First-principles data

DFT (r2SCAN) gives a neutral Ti monovacancy (V_Ti) (site 2 of 5) in Ti₅Cu₃Al₂ (space group No. 156) (40-atom simulation cell) a density of states within about 0.4 eV of the Fermi energy of 0.761 states/eV per atom.